Computed values

Within r2SCAN meta-GGA, trigonal CaSr2O3 (P-3m1) is found to have a conduction-band density-of-states effective mass of 1.2 m_e, a NC (300 K) of 3.5e+19 cm^-3, an E_CB2 − E_CB1 of 2.00 eV, a hole effective mass mp* of 1.5 m_e, a m*_DOS,h of 2.9 m_e and a VB effective density of states at 300 K of 1.2e+20 cm^-3.